Computed values

DFT-HSE06 gives the (Mg(Al)–V(Al)) defect complex in AlN (charge -1, spin 3/2, about Cs symmetry, nucleus: N with 3 Al at 1.84 Å, 3.23 Å from the atom with the most spin) a net p spin on the atom (in its PAW sphere) of 0.239 electrons.
collision-limit rate theory on ωB97M-V//ωB97X-D3(BJ) gives the gas-phase reaction of RhCl(PF3)2 with CH3CH(CH3)OH to form Rh(CH3CH(CH3)O)(PF3)2 by proton transfer and HCl elimination (remark: this method missed its lab check on rates; no saddle was found, and the real rate may be far lower) a log10 of an upper bound on the rate constant in cm³ molecule⁻¹ s⁻¹ (100 °C, high-pressure limit) of -22.2, a log10 of an upper bound on the rate constant in cm³ molecule⁻¹ s⁻¹ (200 °C, high-pressure limit) of -20.0, a log10 of an upper bound on the rate constant in cm³ molecule⁻¹ s⁻¹ (300 °C, high-pressure limit) of -18.5 and a log10 of an upper bound on the rate constant in cm³ molecule⁻¹ s⁻¹ (400 °C, high-pressure limit) of -17.5.
RPBE on r2SCAN geometries predicts that interstitial Mo in NbB2 (space group P6/mmm) (remark: not checked against measurements; it pushes an atom of B off its site) has a solution energy (against bulk Mo) of 9.31 eV.
HSE06 on r2SCAN geometries gives an O atom (bonded to 2 In and 2 Ga; 3.65 Å from the defect) at an O vacancy holding two H (charge +2; as one H on metal and a hydroxyl; the missing O was bonded to 1 In and 2 Ga; nearest metals Ga at 1.8 Å, In at 2.2 Å, Ga at 2.5 Å, Ga at 3.4 Å and Ga at 3.8 Å) in non-crystalline In–Ga–Zn oxide with [In]:[Ga]:[Zn] = 2:3:1 (remark: such values missed their lab check; a learned potential made the glass; the sign means little, as η is near 1) a quadrupole coupling C_Q of ¹⁷O of 2.64 MHz.